Calculated properties

DFT (PBEsol) run on Au2Pt2ZrLu in No. 8 (remark: doubtful: it includes the strain energy of another functional's geometry) finished: formation energy referenced to the C2/m phases of LuZrAu4 and LuZrPt4 = -82.28 meV atom⁻¹